| compound | case | method | remark | XPS chemical shift of Ni 2p3/2 from the substrate component [eV] |
|---|---|---|---|---|
| bare (010) surface of NiSi (space group Pnma, b < a and b < c) | surface Ni atom (bonded to 4 Si, and to 2 C of the adsorbate; 0.3 Å above the adsorbate-free surface's top heavy atom) beside intact adsorbed pyrrole, coverage 0.89 per nm² | PBEsol ΔSCF on r2SCAN+rVV10 geometries | its lab check passed, but had no case like this; the thin slab distorts; the surface is metastable, as it has a lower form | -0.46 |